DFT results

Within PET-OMAD-S+D3(BJ) (machine-learned potential), ordered Hf0.5Zr0.25Ti0.25O2 [No. 12] (-1.5% biaxial strain in the (001) plane) is found to have an elastic strain energy of 5.193 meV per atom and a half-trace of the in-plane stress tensor (compression negative) of -4.707 GPa.